Calculated properties

compound	symmetry	case	theory	remark	result	observed
cubic TaV3	Fm-3m	-	GGA-PBEsol	-	DOS within ~0.4 eV of EF 1.548 states/eV per atom; direction-averaged Drude plasma frequency 7.727 eV; direction-averaged ρλ 3.784 10⁻¹⁶ Ω m²; ΔE_mix vs. Im-3m V and Im-3m Ta 47.40 meV per atom	-
Al2SeS	Pmn21	(100) surface, 9.4 Å film	DFT-LDA	-	computed Eg 0.99 eV	-
tetragonal NiRu	P4/mmm	(110) surface plane, 7.2 Å thick film	r²SCAN	-	DOS within ~0.2 eV of EF 1.575 states/eV per atom	-
B6As	R-3m	neutral As-on-B antisite (next to 6 B), 56-atom cell, As-rich	MACE-MPA-0+D3(BJ) (machine-learned potential)	-	formation enthalpy 1.93 eV	-
germanium monosulfide (GeS)	-	2D sheet	HSEsol	-	E_vac − E_CBM 3.11 eV	-
orthorhombic BiSbS3	Pnma	2D sheet, 1 layer thick	RPBE+D3	-	E_vac − E_VBM 5.55 eV	-
hexagonal MgIn5	P-62m	(10-10) surface plane, 15.1 Å thick film	GGA-PBE	doubtful: the k-mesh, or the interpolation on it, may be too coarse	DOS within ~0.2 eV of EF 0.443 states/eV per atom	-
orthorhombic Si3Ge	Imm2	(010) surface plane, 6.4 Å layer with hydrogen surface passivation	SevenNet-0 (machine-learned potential)	-	excess energy per unit surface area vs. the bulk and free H2 molecules 0.015 J/m^2	-
orthorhombic molybdenum digermanide (MoGe2)	Pnma	Sb_Ge center (10-fold site), doped with 6.25% antimony	GGA-PBEsol	-	a 6.395 Å; length of lattice vector b 3.455 Å; c-axis lattice parameter 8.559 Å; ⟨dNN⟩ (dopant site, 10-fold coordination) 2.843 Å; lattice volume change on a per-atom basis 1.823 %	-
trigonal Sc2InN3	P-3m1	(10-10) surface plane, 8.4 Å thick film	HSE06+D3(BJ)-ATM	-	computed direct gap Eg,dir 0.835 eV	-
tetragonal Ba2CuHgS4	P4/mmm	As_S center (5-fold site), 1/16 substitution	revPBE	doubtful	DOS within ~0.4 eV of EF 0.229 states/eV per atom	-
monoclinic MoWS4	C2/m	2D sheet, 2 ML	GGA-PBE	-	E_vac − E_VBM 5.36 eV	-
NbSnPtSe6	-	2D sheet	optB88-vdW	doubtful	work function Φ 5.01 eV	-
tetragonal LaYCu2Sb4	P4mm	-	GGA-PBEsol	-	DOS within ~0.4 eV of EF 0.286 states/eV per atom	-
tetragonal MgCu2GeTe4	I-4	neutral Li_i center, supercell size: 32 atoms	GGA-PBE	-	computed E_gap (HOMO-LUMO) 0.000 eV	-
orthorhombic ScGaAlN3	Imm2	(010) surface plane, 8.8 Å thick film	GGA-PBE	-	avg. NN distance rNN 2.087 Å; slab thickness d between the centres of the outermost atoms 6.578 Å; minimum nearest-neighbour distance 2.046 Å	-
rhombohedral InGaNAs	R3m	neutral Ga_i center, -1% biaxial strain in the (0001) plane of the ordered structure, 28-atom supercell, referenced to the pure elements	GGA-PBEsol	doubtful: it includes the strain energy of another functional's geometry	formation enthalpy 2.30 eV	-
rhombohedral Mg2TiGeO6	R3	neutral Mg_Ti center, 40-atom supercell, referenced to the pure elements	DFT-LDA	doubtful: it includes the strain energy of another functional's geometry	formation enthalpy 7.07 eV	-
r-boron nitride	-	-	DFT-LDA	-	effective mass of electrons 0.50 m_e	-
rhombohedral LiGaAsI	R3m	(11-20) surface plane, 8.3 Å thick film	PBE+D3	-	E_vac − E_CBM 3.72 eV	-
gold (Au)	-	(111) surface plane, 16.5 Å thick film	GGA-PBE	-	work function Φ 5.04 eV	work function = 5.26 eV (fcc, single crystal, (111) face)
monoclinic Ta3NbO10	Pm	-	r²SCAN	-	alloy formation enthalpy from the Pbam parent compounds Ta2O5 and Nb2O5 0.711 meV per atom	-
tetragonal BaTiS2O	P4/mmm	-	BLYP	-	cell volume per atom 20.6 Å3/atom	-
tetragonal CsLiBr2	P4/nmm	(100) surface plane, 13.1 Å thick film	PBE+D3	-	E_vac − E_CBM 1.83 eV	-